Simulation summary

With HSE06, we obtain for Y4RhNi3 (Pmm2) a density of states within about 0.4 eV of the Fermi level of 0.554 states/eV per atom.

Calculations on Br substituting for Se (8-fold site) in CmSe2 (P4/nmm) (1 in 16) with r2SCAN yield a density of states within about 0.4 eV of the Fermi level of 0.163 states/eV per atom, a spin polarisation near the Fermi level of -9.88 % and a largest spin moment on one atom of 6.804 μB.

With BLYP, we obtain for Pd substituting for Ni in NiCuSn6 (R-3) (1 in 4) a density of states within about 0.4 eV of the Fermi level of 0.455 states/eV per atom.

With r2SCAN-L, we obtain for calcium on the barium site in Ba2Mg17 (R-3m) (1/4 substitution) a density of states within about 0.4 eV of the Fermi level of 0.508 states/eV per atom.

With AM05, we obtain for a neutral hafnium-site vacancy in Hf3RhCo2Al3 (P31m) (supercell size: 27 atoms) a density of states within about 0.4 eV of the Fermi level of 0.704 states/eV per atom.

With HSE03, we obtain for a neutral selenium-site vacancy (site 2 of 3) in TaWSe3Te (Imm2) (supercell size: 24 atoms) a density of states within about 0.4 eV of the Fermi level of 0.378 states/eV per atom.

With HSE06, we obtain for PtPd9Au2 (P4/mmm) a density of states within about 0.4 eV of the Fermi level of 1.017 states/eV per atom.

With r2SCAN+D3(BJ), we obtain for Zr3S3Se2Te (P3m1) (remark: doubtful) a density of states within about 0.4 eV of the Fermi level of 0.208 states/eV per atom.

Calculations on a neutral cobalt antisite on the boron site in Fe7CoB4 (Amm2) (supercell size: 36 atoms) with PBEsol yield a density of states within about 0.4 eV of the Fermi level of 0.952 states/eV per atom, a spin polarisation near the Fermi level of -2.73 %, a net spin moment of the cell of 36.49 μB and a largest spin moment on one atom of 1.890 μB.

With HSEsol, we obtain for carbon on the boron site in TbIr3B2 (P6/mmm) (1/12 substitution) a density of states within about 0.4 eV of the Fermi level of 0.233 states/eV per atom, a spin polarisation near the Fermi level of -1.75 %, a net spin moment of the cell of 36.01 μB and a largest spin moment on one atom of 6.035 μB.

Calculations on yttrium on the lanthanum site in La2RuNi3 (R-3m) (1/8 substitution) with PBEsol yield a density of states within about 0.4 eV of the Fermi level of 0.821 states/eV per atom.

With optPBE-vdW, we obtain for copper on the palladium site (12-fold site) in Pd5InGe (P4/mmm) (1/20 substitution) a density of states within about 0.4 eV of the Fermi level of 0.299 states/eV per atom.

Calculations on trigonal BaSi2 (P-3m1) with HISS yield a density of states within about 0.4 eV of the Fermi level of 0.188 states/eV per atom.

With PBEsol, we obtain for TaMo2 (P4/mmm) a density of states within about 0.4 eV of the Fermi level of 0.519 states/eV per atom.

Calculations on ScVF6 (Fm-3m) with WC yield a density of states within about 0.4 eV of the Fermi level of 0.491 states/eV per atom, a spin polarisation near the Fermi level of 100 % and a largest spin moment on one atom of 1.805 μB.

With r2SCAN, we obtain for a neutral antimony-site vacancy (site 2 of 2) in In5AsSb4 (C2/m) (supercell size: 30 atoms) a density of states within about 0.4 eV of the Fermi level of 0.477 states/eV per atom.

With r2SCAN, we obtain for a neutral Zn vacancy (next to 4 Rh, 3 Si and 4 Zn) in MgRh2Zn3Si2 (P3m1) (32-atom cell) a density of states within about 0.4 eV of the Fermi level of 0.312 states/eV per atom.

With PBEsol, we obtain for tantalum on the molybdenum site in AlB2-type MoB2 (1/8 substitution) a density of states within about 0.4 eV of the Fermi level of 0.470 states/eV per atom.

With r2SCAN, we obtain for a neutral cobalt-site vacancy (site 4 of 4) in TiWCo8Al2 (P3m1) (supercell size: 36 atoms) a density of states within about 0.4 eV of the Fermi level of 0.882 states/eV per atom, a spin polarisation near the Fermi level of -33.11 %, a net spin moment of the cell of 37.08 μB and a largest spin moment on one atom of 1.819 μB.

With PBEsol, we obtain for a neutral magnesium-site vacancy (next to 2 In and 10 Mg) in Mg7In (C2/m) (supercell size: 32 atoms) a density of states within about 0.4 eV of the Fermi level of 0.432 states/eV per atom.

With v2-sregTM, we obtain for V2RhPt (Cmmm) a density of states within about 0.4 eV of the Fermi level of 0.887 states/eV per atom.

With HSE06, we obtain for Zr3Ti3GeSi2 (P31m) a density of states within about 0.4 eV of the Fermi level of 0.482 states/eV per atom.

Calculations on SrZn4Ge3 (P4/mmm) with HSE06 yield a density of states within about 0.4 eV of the Fermi level of 0.171 states/eV per atom, a shear modulus (Hill average) of 33.91 GPa, a Young's modulus (Hill average) of 86.27 GPa, an elastic constant C11 of 95.33 GPa, an elastic constant C12 of 45.55 GPa and an elastic constant C13 of 46.24 GPa.

With r2SCAN, we obtain for Sc2Mn3Zn3Cd (Cm) a density of states within about 0.4 eV of the Fermi level of 0.606 states/eV per atom.